Relaxed structures from a DFT study of these cases:
- an O vacancy with added N near the interface of Al2O3 on Ga-terminated GaAs(001)
- an O vacancy near the interface of Al2O3 on Ga-terminated GaAs(001)

They can include metastable forms and reference structures, such as a clean host or a free molecule. Learned potentials proposed many of the starting structures, and made any amorphous part.

A periodic cell (Al56As48Ga56H2NO94, charge +1), relaxed in r2SCAN:
257
Lattice="11.3358 0 0 0 11.3358 0 -0.0466 0.1965 31.2178" pbc="T T T"
Ga 8.655 8.686 0.153
Ga 2.57 8.806 0.234
Ga 8.161 2.731 0.259
O 1.736 4.073 0.253
Ga 5.79 5.474 0.321
Ga 0.121 11.233 0.316
Ga 5.262 0.449 0.499
Ga 2.848 2.88 0.999
As 9.811 4.267 1.38
As 1.256 7.127 1.47
As 7.055 7.236 1.482
As 4.095 10.025 1.71
As 9.885 10.027 1.74
As 1.322 1.301 1.921
As 6.964 1.434 1.871
As 4.366 4.411 1.958
Ga 8.44 5.696 2.915
Ga 11.195 2.921 2.997
Ga 2.676 5.798 3.034
Ga 11.272 8.487 3.049
Ga 5.588 8.556 3.003
Ga 8.427 11.333 3.196
Ga 5.683 2.918 3.332
Ga 2.759 11.298 3.302
As 1.309 4.297 4.449
As 9.828 7.07 4.446
As 9.822 1.506 4.512
As 4.14 7.171 4.467
As 6.976 9.904 4.53
As 4.183 1.453 4.614
As 7.115 4.379 4.574
As 1.294 9.863 4.587
Ga 2.705 2.879 5.935
Ga 5.556 5.731 5.897
Ga 11.237 5.68 5.902
Ga 8.406 8.466 5.907
Ga 11.221 11.363 5.914
Ga 8.44 2.882 5.978
Ga 2.745 8.499 5.979
Ga 5.591 11.342 5.982
As 1.306 1.421 7.349
As 4.155 4.286 7.332
As 9.808 9.919 7.322
As 7.006 1.445 7.372
As 9.853 4.274 7.378
As 1.316 7.067 7.368
As 6.968 7.097 7.363
As 4.149 9.929 7.376
Ga 5.549 2.847 8.766
Ga 11.223 2.815 8.775
Ga 2.735 5.653 8.783
Ga 8.387 5.659 8.763
Ga 5.544 8.504 8.783
Ga 11.229 8.513 8.756
Ga 2.721 11.335 8.777
Ga 8.403 11.322 8.76
As 4.147 1.399 10.193
As 9.814 1.381 10.204
As 1.323 4.193 10.177
As 6.973 4.244 10.201
As 4.115 7.101 10.212
As 9.799 7.09 10.163
As 1.31 9.914 10.215
As 6.962 9.928 10.176
Ga 11.245 5.652 11.52
Ga 2.704 2.76 11.615
Ga 8.351 2.759 11.602
Ga 5.551 5.686 11.595
Ga 8.355 8.492 11.566
Ga 5.555 11.316 11.622
Ga 11.238 11.323 11.644
Ga 2.683 8.484 11.675
As 4.094 4.242 12.938
As 9.846 4.198 12.898
As 1.256 6.998 13.04
As 6.931 7.145 13.023
As 9.772 9.887 12.999
As 6.939 1.362 13.095
As 4.176 9.882 13.09
As 1.328 1.337 13.152
Ga 8.368 5.59 14.194
Ga 5.415 2.829 14.373
Ga 11.258 2.918 14.42
Ga 2.804 5.655 14.446
Ga 11.03 8.342 14.379
Ga 8.39 11.237 14.484
Ga 5.5 8.457 14.615
Ga 2.866 11.279 14.589
As 6.878 4.333 15.581
As 9.851 1.433 15.762
As 9.655 6.877 15.799
As 1.33 4.293 15.916
As 4.07 1.557 16.024
As 3.924 7.162 15.96
As 1.149 9.466 15.98
As 7.026 9.909 16.072
Ga 8.237 2.872 16.854
Ga 0.169 0.158 16.996
Ga 5.554 5.777 17.055
Ga 5.841 0.399 17.24
Ga 0.185 6.082 17.186
Ga 8.115 7.992 17.298
Ga 2.354 2.74 17.581
N 0.906 8.066 17.558
O 7.019 1.788 17.89
O 6.618 7.105 17.972
O 1.325 1.209 18.149
H 5.024 4.696 18.117
O 8.774 3.723 18.382
O 11.092 10.571 18.549
Ga 2.484 8.231 18.625
O 4.326 8.399 18.745
Al 10.946 8.853 18.72
O 4.824 11.301 18.735
O -0.003 5.219 18.847
O 9.345 8.074 18.805
O 2.802 3.946 18.976
O 2.36 10.005 19.422
Al 7.598 2.484 19.48
Al 10.068 3.953 19.609
Al 5.853 7.64 19.568
Al 1.147 11.351 19.607
Al 4.18 9.872 19.836
Al 4.42 4.167 20.012
Al 1.413 4.786 20.033
Al 5.247 0.929 20.123
O 6.478 3.843 20.056
O 2.015 6.924 20.105
O 4.948 6.09 20.238
O 6.958 0.847 20.33
O 9.19 2.375 20.281
O 0.359 3.267 20.316
O 7.366 6.966 20.424
O 6.103 9.389 20.393
O 11.268 8.671 20.491
Al 8.899 7.762 20.565
O 4.382 2.377 20.688
O 9.126 4.996 20.809
Al 7.304 5.243 20.809
O 10.976 11.366 20.857
O 1.918 1.008 20.964
Al 3.536 6.761 21.101
O 8.754 9.445 21.077
O 3.03 4.833 21.224
O 3.922 8.511 21.224
Al 7.354 10.582 21.189
O 4.347 11.15 21.21
Al 0.626 7.236 21.329
Al 9.777 1.213 21.361
O 0.405 5.476 21.503
Al 0.932 2.297 21.64
Al 10.402 9.882 21.591
Al 3.425 1.313 21.838
O 9.92 7.221 22.032
O 8.621 0.299 22.219
Al 10.081 5.353 22.334
Al 5.083 9.33 22.321
O 6.812 5.26 22.517
O 10.811 1.962 22.602
O 2.217 2.827 22.775
O 6.522 10.388 22.833
O 3.588 6.617 22.939
O 1.123 7.789 22.941
Al 3.012 4.574 23.012
O 6.1 7.92 23.046
O 6.724 2.168 23.253
O 9.082 3.937 23.281
Al 5.453 6.23 23.341
O 10.782 9.725 23.311
O 4.015 0.947 23.476
Al 7.292 3.851 23.5
O 4.662 4.433 23.597
O 3.792 9.48 23.64
Al 7.708 0.392 23.753
Al 10.699 7.688 23.794
Al 2.687 8.011 23.803
Al 9.881 2.535 24
O 10.744 5.88 23.961
Al 7.21 8.882 24.115
O 1.518 0.751 24.25
Al 5.391 1.682 24.281
O 2.061 4.505 24.535
Al 0.412 10.724 24.455
Al 3.117 10.973 24.464
Al 1.582 2.636 24.602
O 8.3 10.233 24.562
O 8.81 7.844 24.67
O 8.812 1.447 24.822
O 11.204 3.151 24.949
O 1.797 9.738 24.987
O 6.862 4.271 25.14
O 5.338 6.333 25.086
O 6.466 0.539 25.199
Al 5.049 4.505 25.412
Al 10.915 4.875 25.369
O 4.736 2.704 25.529
O 2.351 7.24 25.45
O 11.061 8.214 25.54
Al 9.528 9.421 25.507
O 6.161 8.996 25.628
O 10.654 10.815 25.818
O 4.024 11.452 25.944
Al 2.276 5.518 26.006
Al 1.363 8.517 26.223
O 9.426 5.186 26.285
Al 7.835 1.183 26.412
O 2.068 2.353 26.359
Al 5.888 7.378 26.359
Al 5.682 10.566 26.375
Al 8.993 7.13 26.498
Al 3.747 1.79 26.612
O 3.776 4.909 26.633
Al 7.644 4.609 26.71
O 0.657 5.292 26.719
O 7.372 6.545 26.825
O 7.955 2.817 27.017
O 8.91 8.94 27.086
O 6.718 0.188 27.603
O 4.634 7.264 27.586
Al 10.575 11.125 27.55
O 2.114 9.056 27.741
O 9.113 0.723 27.781
Al 0.892 2.334 27.759
O 6.067 4.561 27.766
O 4.852 9.868 27.841
O 0.736 0.589 28.01
O 10.702 3.2 27.967
O 9.991 6.949 27.978
Al 10.442 5.206 28.081
O 4.373 1.709 28.233
Al 4.522 5.566 28.261
Al 9.042 2.679 28.413
Al 3.765 8.568 28.387
O 11.033 9.729 28.501
O 8.641 4.55 28.705
Al 9.683 8.573 28.764
Al 4.837 11.336 28.778
Al 1.446 10.376 28.92
O 1.882 2.861 29.113
O 3.046 5.4 29.114
Al 7.706 11.472 29.218
Al 6.962 4.869 29.272
O 3.038 11.309 29.291
Al 3.147 1.737 29.542
O 0.117 5.357 29.579
O 5.691 6.034 29.727
O 8.441 9.854 29.702
Al 1.732 4.59 29.801
O 8.302 1.864 29.857
O 3.519 8.494 30.061
O 6.022 11.456 30.084
H 10.764 0.932 30.394
O 9.787 7.726 30.458
O 1.183 10.139 30.7
O 6.909 4.21 30.898
O 3.939 1.957 31.074
Ga 10.855 6.255 31.137

A periodic cell (Al56As48Ga56H2NO94, charge +1), relaxed in r2SCAN:
257
Lattice="11.3358 0 0 0 11.3358 0 -0.0466 0.1965 31.2178" pbc="T T T"
O 1.758 4.102 0.247
Ga 8.671 8.7 0.173
Ga 2.573 8.82 0.24
Ga 8.166 2.744 0.274
Ga 5.795 5.502 0.339
Ga 0.135 11.254 0.326
Ga 5.267 0.471 0.498
Ga 2.87 2.908 0.99
As 9.827 4.284 1.394
As 1.271 7.144 1.483
As 7.075 7.258 1.496
As 4.11 10.046 1.71
As 9.906 10.051 1.751
As 1.35 1.33 1.921
As 6.974 1.447 1.882
As 4.381 4.432 1.974
Ga 8.472 5.728 2.928
Ga 11.231 2.953 3.005
Ga 5.619 8.595 3.012
Ga 2.705 5.833 3.052
Ga 11.308 8.522 3.062
Ga 8.459 0.031 3.209
Ga 5.715 2.95 3.344
Ga 2.795 11.336 3.305
As 9.862 1.543 4.521
As 1.345 4.331 4.464
As 9.868 7.106 4.459
As 4.181 7.21 4.477
As 7.015 9.939 4.544
As 4.22 1.487 4.626
As 7.153 4.413 4.582
As 1.339 9.905 4.596
Ga 11.276 0.076 5.925
Ga 2.756 2.925 5.95
Ga 11.289 5.728 5.918
Ga 5.61 5.781 5.907
Ga 8.462 8.514 5.921
Ga 5.643 0.054 5.997
Ga 8.493 2.93 5.989
Ga 2.802 8.555 5.989
As 4.215 4.338 7.339
As 9.873 9.97 7.334
As 1.361 1.473 7.367
As 7.065 1.495 7.382
As 9.907 4.324 7.393
As 1.378 7.125 7.375
As 7.032 7.143 7.374
As 4.214 9.977 7.398
Ga 2.788 0.057 8.792
Ga 5.617 2.907 8.774
Ga 11.291 2.881 8.795
Ga 2.815 5.729 8.785
Ga 8.454 5.716 8.785
Ga 5.636 8.566 8.802
Ga 11.302 8.571 8.773
Ga 8.483 11.389 8.768
As 9.884 1.449 10.224
As 4.22 1.467 10.196
As 1.397 4.291 10.172
As 7.044 4.299 10.223
As 4.22 7.155 10.227
As 9.87 7.151 10.184
As 1.386 9.967 10.233
As 7.073 9.985 10.191
Ga -0.013 5.728 11.547
Ga 8.43 2.832 11.636
Ga 2.777 2.864 11.588
Ga 5.657 5.754 11.635
Ga 8.468 8.566 11.614
Ga 5.658 11.384 11.601
Ga 2.805 8.553 11.677
Ga 11.316 11.391 11.655
As 9.931 4.276 12.938
As 4.178 4.309 12.952
As 7.019 1.415 13.111
As 1.413 1.463 13.082
As 1.362 7.083 13.051
As 7.055 7.209 13.081
As 9.902 9.939 13.062
As 4.291 9.979 13.059
Ga 8.564 5.722 14.296
Ga 5.511 2.906 14.39
Ga 11.301 2.926 14.435
Ga 2.816 5.663 14.441
Ga 0.004 8.543 14.476
Ga 8.455 11.27 14.503
Ga 2.921 11.416 14.468
Ga 5.591 8.554 14.603
As 7.02 4.398 15.578
As 9.892 1.445 15.809
As 1.582 9.874 15.835
As 1.397 4.26 15.935
As 9.954 7.028 15.913
As 4.04 7.142 15.905
As 4.143 1.6 15.988
As 7.116 9.909 16.105
Ga 8.234 2.841 16.879
Ga 0.228 0.141 16.985
Ga 5.651 5.76 17.043
Ga 5.837 0.363 17.214
Ga 0.286 5.888 17.388
Ga 8.25 7.985 17.362
Ga 2.381 2.663 17.569
Ga 2.724 8.53 17.728
O 6.989 1.755 17.881
H 5.019 4.686 18.048
O 6.7 7.107 17.956
O 1.267 1.216 18.2
O 11.194 10.343 18.44
O 8.672 3.664 18.451
N 1.228 7.39 18.512
O 4.383 8.437 18.633
O 4.803 11.258 18.691
O 11.237 4.909 18.896
O 9.464 7.955 18.92
Al 11.127 8.677 18.92
O 2.754 3.848 18.994
O 2.364 10.027 19.222
Al 7.509 2.443 19.485
Al 5.824 7.624 19.509
Al 1.129 11.28 19.572
Al 9.977 3.823 19.679
Al 4.062 9.809 19.766
O 1.683 6.754 19.911
Al 4.359 4.118 19.987
Al 5.191 0.856 20.094
O 6.37 3.809 20.058
Al 1.304 4.608 20.085
O 4.839 6.08 20.143
O 6.897 0.787 20.332
O 9.061 2.34 20.358
O 0.268 3.109 20.444
O 7.299 6.904 20.419
O 6.043 9.315 20.44
Al 8.829 7.695 20.604
O 4.314 2.302 20.675
O -0.022 8.71 20.677
O 9.057 4.926 20.849
Al 7.252 5.184 20.807
O 10.86 11.341 20.756
O 1.853 0.853 21.038
Al 3.414 6.749 20.964
O 3.772 8.478 21.123
O 8.692 9.373 21.114
O 2.915 4.847 21.175
Al 7.293 10.523 21.203
O 4.298 11.065 21.174
Al 9.704 1.166 21.376
Al 0.438 7.15 21.423
O 0.34 5.37 21.565
Al 10.327 9.895 21.629
Al 0.868 2.13 21.732
Al 3.39 1.219 21.817
O 9.887 7.138 22.025
O 8.566 0.219 22.228
Al 4.989 9.293 22.231
Al 10.008 5.256 22.379
O 6.755 5.212 22.511
O 10.738 1.806 22.679
O 2.15 2.802 22.783
O 6.445 10.343 22.842
O 3.496 6.597 22.851
Al 2.909 4.573 22.98
O 1.03 7.696 23.001
O 6.012 7.888 22.998
O 6.669 2.117 23.247
O 9.026 3.859 23.3
Al 5.365 6.203 23.28
O 10.726 9.722 23.343
O 3.973 0.874 23.448
Al 7.232 3.801 23.498
O 4.573 4.42 23.532
O 3.701 9.43 23.577
Al 7.648 0.356 23.763
Al 2.621 7.953 23.786
Al 10.622 7.635 23.859
Al 9.832 2.472 24.043
O 10.65 5.827 23.995
Al 7.108 8.88 24.07
O 1.481 0.731 24.262
Al 5.328 1.625 24.266
Al 3.065 10.922 24.449
O 2.011 4.491 24.541
Al 0.363 10.712 24.478
Al 1.547 2.622 24.617
O 8.225 10.195 24.567
O 8.783 7.818 24.659
O 8.743 1.403 24.848
O 11.159 3.118 24.964
O 5.258 6.305 25.03
O 1.744 9.718 25.003
O 6.774 4.222 25.131
O 6.406 0.514 25.207
Al 4.958 4.476 25.341
Al 10.859 4.834 25.406
O 4.635 2.674 25.469
O 2.317 7.214 25.456
Al 9.467 9.402 25.509
O 11.015 8.186 25.576
O 6.081 8.967 25.596
O 10.592 10.8 25.831
O 3.974 11.416 25.926
Al 2.234 5.494 26.023
Al 1.327 8.492 26.233
O 9.365 5.149 26.309
Al 5.817 7.342 26.31
Al 7.778 1.16 26.432
O 2.021 2.336 26.372
Al 5.633 10.535 26.371
Al 8.933 7.105 26.507
Al 3.697 1.754 26.598
O 3.751 4.881 26.619
Al 7.567 4.58 26.696
O 0.613 5.27 26.734
O 7.304 6.512 26.772
O 7.913 2.8 27.029
O 8.851 8.913 27.09
O 4.6 7.24 27.571
Al 10.534 11.109 27.563
O 6.678 11.496 27.607
O 9.068 0.703 27.801
Al 0.857 2.316 27.778
O 6.044 4.534 27.802
O 2.084 9.033 27.751
O 4.816 9.848 27.84
O 0.7 0.57 28.018
O 10.666 3.179 27.981
O 9.915 6.922 27.997
Al 10.381 5.185 28.116
O 4.347 1.689 28.21
Al 4.505 5.544 28.255
Al 9.003 2.669 28.427
Al 3.738 8.542 28.389
O 11 9.707 28.499
O 8.622 4.525 28.748
Al 9.645 8.558 28.77
Al 4.818 11.319 28.777
Al 1.42 10.363 28.923
O 1.859 2.852 29.12
O 3.004 5.407 29.07
Al 7.685 11.461 29.227
Al 6.942 4.857 29.298
O 3.016 11.306 29.292
Al 3.136 1.734 29.537
O 0.091 5.353 29.588
O 5.666 6.027 29.739
O 8.424 9.846 29.714
Al 1.711 4.592 29.791
O 8.277 1.857 29.875
O 3.512 8.49 30.066
O 6.004 11.454 30.083
H 10.779 0.958 30.406
O 9.789 7.732 30.472
O 1.171 10.139 30.704
O 6.907 4.225 30.933
O 3.948 1.977 31.056
Ga 10.859 6.266 31.152

A periodic cell (Al56As48Ga56H2NO94, net moment 1 μB), relaxed in r2SCAN:
257
Lattice="11.3358 0 0 0 11.3358 0 -0.0466 0.1965 31.2178" pbc="T T T"
Ga 8.666 8.697 0.156
Ga 2.575 8.821 0.235
Ga 8.167 2.747 0.261
O 1.74 4.094 0.254
Ga 5.797 5.499 0.318
Ga 0.129 11.255 0.307
Ga 5.275 0.47 0.499
Ga 2.863 2.905 0.991
As 9.817 4.292 1.376
As 1.259 7.151 1.467
As 7.062 7.264 1.473
As 4.103 10.053 1.7
As 9.893 10.059 1.73
As 1.332 1.332 1.905
As 6.969 1.462 1.873
As 4.372 4.444 1.951
Ga 8.455 5.738 2.906
Ga 11.216 2.962 2.985
Ga 2.691 5.841 3.03
Ga 11.29 8.531 3.042
Ga 5.606 8.599 2.995
Ga 8.447 0.038 3.192
Ga 5.698 2.964 3.327
Ga 2.778 11.343 3.287
As 1.324 4.345 4.436
As 9.842 7.121 4.431
As 9.843 1.558 4.496
As 4.158 7.223 4.451
As 6.993 9.951 4.518
As 4.195 1.504 4.599
As 7.131 4.432 4.557
As 1.314 9.919 4.569
Ga 11.251 0.091 5.901
Ga 2.729 2.94 5.926
Ga 11.26 5.742 5.888
Ga 5.583 5.796 5.883
Ga 8.433 8.526 5.898
Ga 5.614 0.068 5.969
Ga 8.468 2.946 5.96
Ga 2.774 8.57 5.96
As 1.329 1.492 7.337
As 7.031 1.517 7.34
As 4.18 4.361 7.305
As 1.339 7.149 7.332
As 6.995 7.163 7.346
As 9.841 9.988 7.298
As 9.873 4.344 7.359
As 4.174 9.998 7.361
Ga 8.444 0.073 8.726
Ga 5.584 2.93 8.737
Ga 2.767 5.754 8.744
Ga 11.265 8.591 8.741
Ga 2.752 0.078 8.768
Ga 11.253 2.901 8.764
Ga 8.417 5.735 8.756
Ga 5.584 8.584 8.771
As 1.347 4.327 10.126
As 9.832 7.174 10.142
As 7.02 10.018 10.134
As 4.183 1.501 10.153
As 9.836 1.471 10.177
As 7.002 4.32 10.184
As 4.15 7.182 10.184
As 1.339 9.993 10.197
Ga 2.737 2.91 11.539
Ga 11.274 5.751 11.524
Ga 5.62 0.085 11.562
Ga 11.262 0.082 11.621
Ga 8.39 2.854 11.604
Ga 5.583 5.771 11.581
Ga 8.409 8.593 11.55
Ga 2.741 8.578 11.66
As 4.128 4.332 12.924
As 9.873 4.3 12.904
As 1.349 1.531 13.01
As 1.296 7.104 13.027
As 6.975 7.235 12.977
As 4.239 10.03 12.996
As 9.826 9.968 12.996
As 6.977 1.451 13.08
Ga 8.434 5.74 14.211
Ga 2.842 0.127 14.392
Ga 5.455 2.927 14.378
Ga 11.276 2.983 14.421
Ga 2.796 5.72 14.435
Ga 11.193 8.524 14.445
Ga 5.538 8.582 14.521
Ga 8.427 11.312 14.476
As 6.93 4.44 15.562
As 1.453 9.938 15.646
As 9.878 1.484 15.788
As 9.765 6.984 15.804
As 3.964 7.287 15.843
As 1.353 4.317 15.928
As 4.086 1.614 15.961
As 7.054 9.948 16.036
Ga 8.2 2.896 16.854
Ga 0.256 0.186 16.992
Ga 5.539 5.871 17
Ga 5.794 0.387 17.191
Ga 0.197 6.014 17.3
Ga 8.138 8.017 17.293
Ga 2.378 2.729 17.578
N 0.821 7.72 17.811
O 6.972 1.777 17.864
H 4.957 4.82 18.031
O 6.62 7.148 17.957
O 1.347 1.21 18.209
O 8.704 3.677 18.429
O 11.174 10.463 18.469
Ga 2.414 8.131 18.621
Al 10.966 8.74 18.727
O 4.795 11.226 18.697
O 9.296 8.088 18.839
O 4.271 8.279 18.766
O 11.298 4.995 18.876
O 2.814 3.892 19.012
O 2.347 9.924 19.436
Al 7.563 2.438 19.466
Al 10.039 3.86 19.645
Al 5.841 7.581 19.569
Al 1.14 11.272 19.602
Al 4.148 9.776 19.819
Al 5.222 0.844 20.087
O 6.413 3.781 20.064
Al 4.396 4.086 20.076
Al 1.38 4.694 20.086
O 2.012 6.808 20.204
O 6.931 0.782 20.305
O 9.152 2.306 20.291
O 4.952 6.013 20.282
O 0.34 3.166 20.42
O 7.349 6.904 20.423
O 6.082 9.325 20.385
O 11.231 8.612 20.54
Al 8.87 7.724 20.581
O 4.356 2.276 20.698
O 9.081 4.913 20.837
Al 7.261 5.186 20.81
O 10.924 11.301 20.812
O 1.892 0.882 21.035
Al 3.534 6.691 21.128
O 8.716 9.392 21.135
O 3.907 8.444 21.246
Al 7.325 10.532 21.19
O 4.347 11.059 21.199
O 3.033 4.731 21.273
Al 0.626 7.173 21.344
Al 9.755 1.151 21.365
O 0.36 5.418 21.532
Al 10.381 9.826 21.597
Al 0.921 2.183 21.709
Al 3.429 1.197 21.836
O 9.861 7.16 22.066
O 8.575 0.266 22.222
Al 10.044 5.302 22.344
Al 5.054 9.283 22.322
O 6.79 5.202 22.53
O 10.788 1.832 22.654
O 2.188 2.765 22.832
O 6.492 10.337 22.842
Al 2.992 4.502 23.046
O 3.571 6.558 22.968
O 1.09 7.732 22.972
O 6.078 7.872 23.056
O 6.702 2.121 23.265
O 9.068 3.87 23.301
O 10.759 9.694 23.324
Al 5.436 6.181 23.35
O 4.006 0.872 23.482
Al 7.28 3.8 23.511
O 4.645 4.376 23.624
O 3.765 9.427 23.656
Al 7.68 0.352 23.757
Al 10.668 7.632 23.799
Al 2.665 7.952 23.811
Al 9.864 2.471 24.019
O 10.712 5.828 23.982
Al 7.187 8.848 24.107
O 1.51 0.705 24.29
Al 5.366 1.637 24.284
Al 0.392 10.686 24.463
Al 3.095 10.918 24.484
Al 1.562 2.588 24.629
O 2.034 4.463 24.566
O 8.276 10.196 24.565
O 8.786 7.808 24.685
O 8.78 1.402 24.844
O 11.182 3.095 24.975
O 1.77 9.695 25.005
O 5.334 6.284 25.099
O 6.44 0.498 25.21
O 6.851 4.222 25.153
Al 5.039 4.459 25.425
Al 10.903 4.825 25.38
O 4.718 2.656 25.538
O 2.333 7.198 25.473
Al 9.508 9.388 25.504
O 11.033 8.17 25.554
O 6.144 8.961 25.632
O 10.631 10.784 25.824
Al 2.261 5.479 26.026
O 4.001 11.407 25.963
Al 1.338 8.476 26.234
O 9.417 5.15 26.303
Al 7.81 1.155 26.422
O 2.056 2.32 26.384
Al 5.88 7.343 26.359
Al 5.668 10.528 26.38
Al 8.986 7.103 26.5
Al 3.731 1.747 26.622
O 3.767 4.87 26.645
Al 7.635 4.579 26.715
O 0.64 5.25 26.739
O 7.365 6.514 26.836
O 7.941 2.788 27.035
O 8.895 8.917 27.093
O 4.622 7.24 27.583
Al 10.557 11.097 27.554
O 6.699 11.5 27.614
O 2.103 9.028 27.749
O 9.095 0.693 27.799
Al 0.88 2.308 27.777
O 6.057 4.534 27.777
O 4.849 9.84 27.857
O 0.719 0.563 28.017
O 10.691 3.172 27.987
O 9.977 6.926 27.987
Al 10.431 5.184 28.085
O 4.372 1.691 28.238
Al 4.515 5.543 28.259
Al 9.031 2.66 28.425
Al 3.757 8.543 28.392
O 11.026 9.703 28.503
O 8.634 4.529 28.716
Al 9.673 8.553 28.763
Al 4.843 11.318 28.781
Al 1.439 10.359 28.918
O 1.874 2.843 29.127
O 3.035 5.392 29.109
Al 7.706 11.461 29.222
Al 6.958 4.865 29.274
O 3.036 11.296 29.292
Al 3.149 1.723 29.546
O 0.11 5.347 29.58
O 5.687 6.034 29.72
O 8.438 9.846 29.704
Al 1.723 4.582 29.798
O 8.297 1.856 29.872
O 3.516 8.481 30.068
O 6.025 11.451 30.09
H 10.775 0.951 30.382
O 9.788 7.726 30.462
O 1.18 10.146 30.699
O 6.912 4.225 30.906
O 3.95 1.972 31.068
Ga 10.862 6.26 31.136
